{"formula": "Be1 Te2 Zn1", "sg": "Pmn2_1", "xc": "PBE0", "remark": "doubtful: it includes the strain energy of another functional's geometry", "energy relative to the P-4m2 structure [meV/atom]": -6.87}
{"formula": "Al2CO (aluminium monoxycarbide)", "sg": "I-42d", "xc": "WC", "remark": "doubtful: it includes the strain energy of another functional's geometry", "energy relative to the P-4m2 structure [meV/atom]": 0.02}
{"formula": "chalcopyrite silver aluminum diselenide", "sg": "I-42d", "xc": "MACE-MPA-0 (machine-learned potential)", "energy relative to the P-4m2 structure [meV/atom]": -34.79}
{"formula": "Cd1 Mg1 Se2", "sg": "R3m", "xc": "DFT (r2SCAN)", "energy relative to the P-4m2 structure [meV/atom]": 1.76}
{"formula": "CuPt-ordered GaAlAs2", "xc": "DFT (LDA)", "remark": "doubtful: it includes the strain energy of another functional's geometry", "energy relative to the P-4m2 structure [meV/atom]": -1.33}
{"formula": "Cd2 S1 Se1", "sg": "P3m1", "xc": "optB86b-vdW", "energy relative to the P-4m2 structure [meV/atom]": 2.71}